DFT results

Calculations on Y3InN2 (#194) with DFT (r2SCAN) yield a bulk modulus B of 107 GPa.
Calculations on Ti3Re2Cd (#123) with DFT (r2SCAN) yield a bulk modulus B of 159 GPa.